Calculated properties

Compound & Symmetry & System & Theory & Remark & Result \\
\hline
the Σ49 (853)[-111] symmetric tilt grain boundary in fcc Cu & - & - & DFT-r2SCAN & - & shortest Cu-Cu contact 2.30 Å \\
Pca2₁ ZrO$_{2}$ with 3.12% Ca on cation sites, compensated by vacancies on 1.56% of O sites & - & (111) film at 0% biaxial strain, one quasi-random Zr31CaO63 cell, single domain, axis 1 the long one and 3 along the polarization as counted from fluorite & DFT (LDA) & not checked against measurements & elastic tensor component C$_{11}$ 384 GPa; elastic tensor component C$_{22}$ 381 GPa; elastic tensor component C$_{33}$ 371 GPa; elastic tensor component C$_{23}$ 132 GPa; elastic tensor component C$_{13}$ 131 GPa; elastic tensor component C$_{12}$ 162 GPa \\
the gas-phase dissociative ionization e⁻ + GaCl(NH2)2 → GaCl(NH2) + NH2⁺ + 2 e⁻ & - & - & r²SCAN-D4//ωB97X-D3(BJ) & not checked against measurements & thermochemical threshold at 0 K 14.61 eV \\
substitutional Y at the Al site in an amorphous Al$_{2}$O$_{3}$ stack between Mo(110) electrodes with 6.2 extra O/nm² & - & 2.4 Å from the electrode's outer plane at interface 1, at a site bonded to 5 O, 8.9×10¹³ per cm² & LAK & one site in one model; only its sign was checked against measurements & electron barrier shift (positive for an increase in effective work function) 0.04 eV \\
monoclinic (P21/c) HfO2 with Y on 12.5% of the cation sites and compensating vacancies on 3.12% of the O sites, with the dopants clustered on neighbouring sites & - & stress-free, Hf28Y4O62 cell & DFT-r2SCAN & - & mean static dielectric constant at fixed strain 17.2; smallest eigenvalue of the static ε$_{r}$ tensor at zero strain change 14.8; middle principal static relative permittivity at fixed strain 17.5; largest eigenvalue of the static dielectric tensor at fixed strain 19.4 \\
surface reaction Ti(CH$_{2}$)Cl$_{3}$_ads → TiCl$_{3}$_ads + CH$_{2}$_ads at the N/Ti-terminated (100) surface of TiN & - & - & rev-vdW-DF2 & this method missed its lab check; an earlier saddle may be higher & activation energy (E$_{a}$) relative to the adsorbed reactant state 1.91 eV \\
OH adsorbed on Si(100)-(2×1), with one OH and one H on each dimer, and every OH on the same side of the row & - & coverage 0.85 per nm², intact & r²SCAN+rVV10 & at best metastable, as a reacted form is lower in r2SCAN+rVV10; a bond of the surface opens & vacuum-level change caused by the adsorbate -0.04 eV; absolute net spin population of the adsorbate from Hirshfeld analysis 0.04 μ_B \\
the reaction CH3C(C)CH2* → CH3C(C)CH* + H* on Ru(10-15) & - & - & r²SCAN+rVV10//rev-vdW-DF2 & the same calculation in rev-vdW-DF2 missed its lab check & activation energy (E$_{a}$) relative to the adsorbed reactant state 0.32 eV \\
amorphous Al$_{2}$O$_{3}$ with 7.2 OH/nm² & - & reaction [C4H12NSi]* + Mo(CO)6 → [C4H12NSi]Mo(CO)5* + CO at a full inhibitor layer of bis(dimethylamino)dimethylsilane (bound by SiMe2(NMe2)2 + H* → SiC4H12N* + C2H7N; 1.8 per nm²), 1.11 nm² cell & r²SCAN+rVV10 & not checked against measurements; one patch of a glass that a learned potential made; the slab has a lower form & energy change of reaction from isolated reactants to adsorbed products 0.42 eV; reaction energy from the separated reactants to the separated products 0.60 eV \\
W(110) (clean surface) & - & reaction Hf(OtBu)4 → C16H35HfO4* + H* (by C-H scission; Hf(OtBu)4 = tetrakis(tert-butoxo)hafnium) at a full inhibitor layer of acetylacetone (enol) (bound by Hacac → C5H7O2* + ½ H2; 2.7 per nm²), 1.48 nm² cell & r²SCAN+rVV10 & not checked against measurements & transition-state level, with the zero of energy at the separated reactants 1.90 eV; E$_{TS}$ − E$_{IS}$, with the adsorbed state as initial state (IS) 2.77 eV; ΔE$_{TS}$, inhibited minus uninhibited surface, each at its best site 4.80 eV; energy change of reaction from isolated reactants to adsorbed products 1.58 eV \\
α-quartz SiO2 & P3221 & Al on Si's site, net spin 2 μB at charge +1 and 1 μB at charge 0 & DFT-HSE06 & from an extrapolated curve; such values missed their lab check & relaxation energy in charge state +1, from the equilibrium geometry of charge state 0 0.91 eV; electron–phonon coupling strength (Huang–Rhys factor) in charge state +1, from the geometry of charge state 0 24 \\
the gas-phase oxidative addition Ru(tmm)(CO)2 + CH4 → RuH(CH3)(tmm)(CO)2 & - & tmm: trimethylenemethane & PW6B95-D3(BJ)//ωB97X-D3(BJ) & the same calculation in ωB97M-V missed its lab check on transition metals' reaction enthalpies; a species has a lower, rearranged form & heat of reaction ΔH at 298 K 205.5 kJ mol⁻¹ \\
gas-phase dissociation InMe(NHtBu) → InMe + NHtBu & - & - & B2GP-PLYP-D3(BJ)//ωB97X-D3(BJ) & not checked against measurements & BDE at 0 K 1.39 eV \\
an O vacancy near the interface of amorphous SiO2 on amorphous InGaZnO4 (model 2) & - & 2.3 Å into the amorphous InGaZnO4 from interface 1, at a site bonded to 1 Ga + 1 In + 1 Zn, Fermi level at the VBM of amorphous InGaZnO4, against O2 molecules & DFT-HSE06 & one site in one model; not checked against measurements & defect formation energy E$_{f}$ for q = +1 2.00 eV \\
molybdenite (molybdenum disulfide) & P6$_{3}$/mmc, No. 194 & F at an interstitial site & r²SCAN+rVV10 & - & d$_{NN}$(F–S) at q = +1 1.61 Å; d$_{NN}$(F–S) at q = -1 2.46 Å \\
As$_{2}$Se$_{3}$ (arsenic triselenide) & C2/m, No. 12 & Cu substituting for As, on the 4i site with 6 Se neighbours at a mean 2.68 Å & r²SCAN+rVV10 & - & d$_{NN}$(Cu–Se) at q = +2 2.34 Å; copper displacement from the lattice site in the +2 charge state 0.96 Å; d$_{NN}$(Cu–Se) at q = -1 2.37 Å; copper displacement from the lattice site in the -1 charge state 0.52 Å; d$_{NN}$(Cu–Se) at q = -2 2.36 Å; copper displacement from the lattice site in the -2 charge state 0.75 Å \\
Pca2₁ Hf$_{0.5}$Zr$_{0.5}$O$_{2}$ with 6.25% Ca on cation sites, compensated by vacancies on 3.12% of O sites & - & stress-free, one quasi-random Hf15Zr15Ca2O62 cell, uniform polarization reversal through the tetragonal structure & DFT-PBEsol & not checked against measurements; the tetragonal structure is distorted & ΔE$_{sw}$ (switching barrier) 43.5 meV per formula unit; reaction energy of polarization switching, E$_{final}$ − E$_{initial}$, without dopant rearrangement 36.1 meV per formula unit; P$_{s}$ = ΔP/2 along the c axis 44.4 μC cm⁻² \\
TiO$_{2}$ (structure type: anatase) & - & (001) film at -2% biaxial strain, space group I41/amd, the ideal anatase cell's axes a ≤ b & PBEsol on r²SCAN+rVV10 geometries & this method missed its lab check & high-frequency dielectric constant along a 6.81; high-frequency relative permittivity ε$_{∞}$ in the b direction 6.81; optical dielectric constant along the c axis 6.14 \\
a-Ga-Zn-O (cation ratio Ga:Zn = 1:2) & - & O atom (neighbours Ga at 1.86 Å (which has 4 O), Zn at 1.99 Å (4 O), Zn at 2.08 Å (4 O), Zn at 2.15 Å (3 O); 3.47 Å from the defect) at an O vacancy (charge +1; the missing O was bonded to 4 Zn; nearest metals Zn at 1.8 Å, Zn at 2.4 Å, Zn at 2.5 Å, Zn at 2.5 Å and Ga at 3.2 Å) & HSE06 on r²SCAN geometries & not checked against measurements; a learned potential made the glass; this form is never the stable one in HSE06 & contact hyperfine parameter for O-17 -63.7 MHz; smallest-magnitude principal value of the ¹⁷O hyperfine tensor -57.8 MHz; principal ¹⁷O hyperfine coupling constant of intermediate magnitude -57.9 MHz; largest-magnitude principal component of the oxygen-17 hyperfine interaction -75.4 MHz \\
BF3 adsorbed on bare Ir(111) & - & coverage 0.98 per nm², intact & r²SCAN+rVV10 & - & Bader charge on the adsorbate (net, positive for electron loss) -0.06 e; adsorption-induced work function change -0.08 eV \\
aqueous cleavage of the Si-O bond of Si(OSiH3)2(CH3)-OSiH3 (a cluster model of a low-k organosilicate) by H2O2 (keeping its O-O bond) & - & 3 further explicit waters, etchant at 1 mol/L, associative path & r²SCAN-D4/SMD//B3LYP-D4 & this method missed its lab check; the change with temperature is unreliable & log10 of the Eyring rate constant per bond (s⁻¹) at 80 °C and 1 M etchant -3.3 \\
surface decomposition of WO$_{2}$* to WO* + O* on the Si termination of tetragonal-phase WSi$_{2}$(112) & - & - & optB88-vdW//rev-vdW-DF2 & the same calculation in rev-vdW-DF2 missed its lab check; the surface itself rearranges & activation energy (E$_{a}$) relative to the adsorbed reactant state 1.37 eV \\
1L-SnS$_{2}$ on polar 1L-Ga$_{2}$Se$_{3}$ (α-In$_{2}$Se$_{3}$ type) & - & 1×1 on 1×1 cells, the polar layer strained to fit, the polar layer's dipole towards SnS2, which lies on its fourfold side & r²SCAN+rVV10 & not checked against measurements; rough, as the gap is nearly or fully closed & interlayer binding energy per unit area 16.34 meV Å⁻²; van der Waals gap (distance between facing atomic planes) 3.180 Å; net electron transfer from the polar layer into SnS$_{2}$ 11.82 ×10¹² cm⁻² \\
pristine AlN(11$\bar{2}$0) & - & reaction GaCl(g) → GaCl* (adsorption of a growth species), 1.07 nm² cell & HSE06-D3(BJ)//r²SCAN+rVV10 & its k-points omit Γ, so the gap may be too wide & calculated gap of the thin slab with its surface states (before adsorption) 4.76 eV; highest occupied level of the slab (before adsorption, relative to vacuum) -6.56 eV; lowest unoccupied level of the slab (before adsorption, relative to vacuum) -1.80 eV; calculated gap of the thin slab with its surface states (with the molecule adsorbed) 3.60 eV; highest occupied level of the slab (with the molecule adsorbed, relative to vacuum) -6.17 eV; lowest unoccupied level of the slab (with the molecule adsorbed, relative to vacuum) -2.57 eV \\